First-principles data

Formula & Space group & System & Method & Result \\
\hline
alpha-Al2O3 & R-3c & interstitial P, charge -1 & DFT-r2SCAN & on-site spring constant k_min of phosphorus in the most compliant direction 18.9 eV/Å²; on-site force constant of P along the intermediate principal axis 37.0 eV/Å²; on-site spring constant k_max of phosphorus in the direction of greatest stiffness 42.7 eV/Å² \\
zinc-blende ZnSe & F-43m & P on Se's site, charge -1 & DFT-PBEsol & isotropic on-site force constant of P 12.6 eV/Å² \\